HISS gives Nb on Mg's site in MgO (Fm-3m) (net spin 1 μB at charge +2 and 2 μB at charge +1) (remark: such values missed their lab check) a reorganization energy in charge state +2, from the optimized geometry of charge state +1 of 1.34 eV, a Huang-Rhys parameter for charge state +2, from the relaxed geometry of charge state +1 of 16, a ħω_eff, charge state q = +2, along the +2/+1 configuration coordinate of 83 meV, a reorganization energy in charge state +1, from the optimized geometry of charge state +2 of 1.37 eV, a Huang-Rhys parameter for charge state +1, from the relaxed geometry of charge state +2 of 17 and a ħω_eff, charge state q = +1, along the +2/+1 configuration coordinate of 80 meV.
HSE predicts that a chlorine-on-oxygen substitution complexed with a nitrogen-on-oxygen substitution (Cl_{O}–N_{O}) in α-Al₂O₃ (R-3c) (most favourable atomic arrangement for each defect charge) (remark: the supercell may bias an open shell's anisotropy; not checked against measurements) has a biaxial strain coefficient of the formation energy ((001) plane, tensile strain positive) in charge state +1, Fermi energy at the valence-band maximum of -262 meV/%, a minimum ∂E_form/∂ε over orientations, uniaxial tension along [100] with lateral relaxation, charge state +1, Fermi level at Ev of -100 meV/% and an upper limit over orientations of the formation energy vs. tensile strain slope, uniaxial stress along [100], charge +1, Fermi energy at the valence band edge of -76 meV/%.